First-principles data

Ru (space group P63/mmc), H-N pair (interstitial H and interstitial N), 96-site supercell, 2.42 Å apart, sharing 3 host neighbours, H beside 6 Ru, N beside 6 Ru by r²SCAN (remark: not checked against measurements) => binding energy (positive if they attract) -0.117 eV
interstitial H in amorphous In-Si oxide (In:Si = 14:1), 152-atom sample no. 3 by HSE06 (relaxed in HSE06) + transition-state theory with r2SCAN prefactors (remark: a learned potential made the glass; the activation energy is too high, to judge by measurements on In-Ga-Zn oxides) => activation energy of the defect's diffusivity (charge +1, 100 to 400 °C) 1.25 eV, log10 of the diffusivity's Arrhenius prefactor in cm²/s (charge +1, 100 to 400 °C) -1.3
non-crystalline In–Ga–Zn oxide with [In]:[Ga]:[Zn] = 1:4:1, In atom (neighbours O at 2.13, 2.16, 2.20, 2.21, 2.21 and 2.25 Å; nearest metal Zn at 3.03 Å; 6.15 Å from the defect) at an O vacancy holding one H (charge 0; as H on metal; the missing O was bonded to 1 In and 2 Ga; nearest metals Ga at 1.7 Å, Ga at 2.1 Å, In at 3.0 Å, Ga at 3.2 Å and Ga at 3.3 Å) by HSE06 on r2SCAN geometries (remark: a learned potential made the glass; it may ionize in a larger cell; this form is never the stable one in HSE06) => net s spin on the atom (in its PAW sphere) 0.003 electrons, net p spin on the atom (in its PAW sphere) 0.001 electrons, net d spin on the atom (in its PAW sphere) 0.000 electrons
Rh(acac)(cod) adsorbed on Rh(211) precovered with 5.6 CH3 per nm², 1.78 nm² cell, acac: acetylacetonate, cod: 1,5-cyclooctadiene by r2SCAN+rVV10//rev-vdW-DF2 (remark: the same calculation in rev-vdW-DF2 missed its lab check on clean surfaces; the slab's lower magnetic state isn't used) => adsorption energy (negative if bound) -1.62 eV, change in adsorption energy from the clean surface (positive if weaker) 2.63 eV
unpassivated TiC(100) surface, etch step CCl4(g) → CCl3 (on 2 Ti) + Cl (on 1 Ti), where the CCl3 is held only through its Cl, with no bond from its C to the surface (CCl4 breaking its C-Cl bond), A = 1.21 nm² per surface cell by RPBE//r2SCAN+rVV10 (remark: not checked against measurements) => adsorption energy before reaction (negative if bound) 0.32 eV, reaction energy (from the separated reactants to the product) 0.64 eV, energy of the same dissociation (from the separated reactants to its lowest product found, which may be bonded otherwise than in the equation) 0.40 eV
hexagonal La2O3 (space group P-3m1), interstitial H next to interstitial H, charge 0, C2h symmetry, local vibrational mode: the 2nd highest of 4, mainly a rattling of the whole H2 molecule by r²SCAN => share of the mode's kinetic energy (on the other of the defect's two H) 0.48, share of the mode's kinetic energy (on one of the defect's two H) 0.48, angle of the motion from the c axis (for the other of the defect's two H) 89 degrees
InAl3As4 (space group P-43m), Cl on As's site, an ordered alloy, with the pure elements as reservoirs by rev-vdW-DF2 with HSE06 band edges (remark: not checked against measurements) => formation energy with Fermi level in mid gap 0.77 eV, most stable charge with Fermi level in mid gap 2 e
α-cristobalite SiO2(101) with 4.9 Q³ silanols/nm², O atom (in a molecule with no bond to the surface; bonded to C and Si; accepting an H bond from O; one of 3 alike) of intact adsorbed Si(nPr)(OMe)3, adsorbed at an areal density of 0.61/nm² by PBEsol ΔSCF on r2SCAN+rVV10 geometries (remark: its lab check passed, but had no case like this) => core-level O 1s binding energy (from the vacuum level of the adsorbate-free surface, calibrated to one measured line) 538.60 eV, core-level O 1s binding-energy shift (relative to the substrate's own line) 0.66 eV